DFT results

According to r2SCAN+rVV10, acetylacetone (enol) adsorbed on fluorinated α-Al2O3(1-102), with 8.2 terminal F and 8.2 bridging F per nm² (undissociated, 0.82 molecules/nm²) (remark: the surface is metastable, as it has a lower form; a bond of the surface opens) has a deformation energy of the surface of 1.67 eV, a deformation energy of the adsorbate of 1.01 eV, an interaction energy of the deformed adsorbate and surface of -5.39 eV and a nonlocal dispersion term of the adsorption energy of -0.38 eV.
At the r2SCAN+rVV10 level, Mo(CO)6 adsorbed on fluorinated bixbyite Y2O3(111) with 3.1 bridging F per nm² (undissociated, 0.52 molecules/nm²) (remark: a bond of the surface opens) shows a deformation energy of the surface of 5.51 eV, a deformation energy of the adsorbate of 3.19 eV, an interaction energy of the deformed adsorbate and surface of -9.96 eV and a nonlocal dispersion term of the adsorption energy of -0.58 eV.
According to r2SCAN+rVV10, adsorbed O2 on a GaN(0001) surface with H on 75% of the top Ga atoms (undissociated, 0.95 molecules/nm²) (remark: the slab has an unscreened polarization field; at best metastable, as a reacted form is lower in r2SCAN+rVV10) has a deformation energy of the surface of 0.02 eV, a deformation energy of the adsorbate of 0.00 eV, an interaction energy of the deformed adsorbate and surface of -0.39 eV, a nonlocal dispersion term of the adsorption energy of -0.14 eV, a zero-point energy change on adsorption of 0.03 eV and a highest harmonic wavenumber of the adsorbate of 1545 cm-1.
At the r2SCAN+rVV10 level, hexafluorobutadiene adsorbed on Ge(100)-(2×1), with one OH and one H on each dimer, and every OH on the same side of the row (undissociated, 0.78 molecules/nm²) (remark: at best metastable, as a reacted form is lower in r2SCAN+rVV10) shows a deformation energy of the surface of 0.04 eV, a deformation energy of the adsorbate of 0.01 eV, an interaction energy of the deformed adsorbate and surface of -0.50 eV and a nonlocal dispersion term of the adsorption energy of -0.26 eV.
According to r2SCAN+rVV10, Ti(NMe2)4 adsorbed on bare In0.5Ga0.5As(110) (coverage 0.51 per nm², intact) (remark: the alloy is an ordered stand-in) has a deformation energy of the surface of 0.63 eV, a deformation energy of the adsorbate of 1.56 eV, an interaction energy of the deformed adsorbate and surface of -3.74 eV and a nonlocal dispersion term of the adsorption energy of -0.82 eV.
At the r2SCAN+rVV10 level, EtSH adsorbed on bare WC(0001), ending in W (coverage 1.14 per nm², intact) (remark: at best metastable, as a reacted form is lower in r2SCAN+rVV10) shows a deformation energy of the surface of 0.09 eV, a deformation energy of the adsorbate of 0.04 eV, an interaction energy of the deformed adsorbate and surface of -2.03 eV and a nonlocal dispersion term of the adsorption energy of -0.42 eV.
According to r2SCAN+rVV10, Si2H6 adsorbed on hydroxylated monoclinic HfO2(001), with 7.6 bridging OH per nm² (coverage 0.95 per nm², intact) has a deformation energy of the surface of 0.03 eV, a deformation energy of the adsorbate of 0.03 eV, an interaction energy of the deformed adsorbate and surface of -0.56 eV and a nonlocal dispersion term of the adsorption energy of -0.28 eV.
At the r2SCAN+rVV10 level, Si2Cl6 adsorbed on fluorinated bixbyite In2O3(111) with 3.4 bridging F per nm² (undissociated, 0.56 molecules/nm²) (remark: at best metastable, as a reacted form is lower in r2SCAN+rVV10; a bond of the surface opens) shows a deformation energy of the surface of 1.62 eV, a deformation energy of the adsorbate of 3.10 eV, an interaction energy of the deformed adsorbate and surface of -6.18 eV and a nonlocal dispersion term of the adsorption energy of -0.66 eV.
At the r2SCAN+rVV10 level, NF3 on Si0.5Ge0.5(100) where every dimer has OH on its Si atom and H on its Ge atom, these alternating sides along the row (undissociated, 0.82 molecules/nm²) (remark: one random arrangement of the alloy; at best metastable, as a reacted form is lower in r2SCAN+rVV10) shows a deformation energy of the surface of 0.01 eV, a deformation energy of the adsorbate of 0.01 eV, an interaction energy of the deformed adsorbate and surface of -0.27 eV, a nonlocal dispersion term of the adsorption energy of -0.15 eV, a zero-point energy change on adsorption of 0.02 eV and a highest harmonic wavenumber of the adsorbate of 1035 cm-1.
According to r2SCAN+rVV10, NH2 on the (2×2) reconstruction of GaAs(100) with mixed As-S dimers on top (undissociated, 0.78 molecules/nm²) (remark: a bond of the surface opens) has a deformation energy of the surface of 1.11 eV, a deformation energy of the adsorbate of 0.04 eV, an interaction energy of the deformed adsorbate and surface of -2.96 eV, a nonlocal dispersion term of the adsorption energy of -0.11 eV, a zero-point energy change on adsorption of 0.17 eV and a highest harmonic wavenumber of the adsorbate of 3605 cm-1.
At the r2SCAN+rVV10 level, RuCp2 adsorbed on bare RuAl(110) (coverage 1.00 per nm², intact) (remark: partly dissociated, with a bond stretched by over 18%; at best metastable, as a reacted form is lower in r2SCAN+rVV10) shows a deformation energy of the surface of 0.49 eV, a deformation energy of the adsorbate of 6.57 eV, an interaction energy of the deformed adsorbate and surface of -8.91 eV and a nonlocal dispersion term of the adsorption energy of -0.99 eV.
At the r2SCAN+rVV10 level, PH3 on an otherwise clean Cu(110) surface (undissociated, 0.93 molecules/nm²) shows a deformation energy of the surface of 0.03 eV, a deformation energy of the adsorbate of 0.06 eV, an interaction energy of the deformed adsorbate and surface of -1.21 eV, a nonlocal dispersion term of the adsorption energy of -0.23 eV, a zero-point energy change on adsorption of 0.05 eV and a highest harmonic wavenumber of the adsorbate of 2397 cm-1.